First-principles data

r2SCAN run on Cu₈YLi₃ (P3m1, No. 156) (remark: +1.77 eV on another face) finished: adsorption energy of H less that of S by r2SCAN = 2.32 eV
r2SCAN run on DyCoSi2 (Cmcm) (remark: +1.95 eV on another face) finished: adsorption energy of H less that of S by r2SCAN = 1.63 eV
r2SCAN run on C15 Ni₂La (Fd3̄m, No. 227) (remark: +2.59 eV on another face) finished: adsorption energy of H less that of S by r2SCAN = 2.86 eV
r2SCAN run on Pd4AlSi (Pmc21), slab: large finished: adsorption energy of H less that of S by r2SCAN = 1.06 eV
r2SCAN run on Cu₄SrSi (Cmmm, No. 65) (remark: +2.11 eV and +2.06 eV on other faces) finished: adsorption energy of H less that of S by r2SCAN = 1.82 eV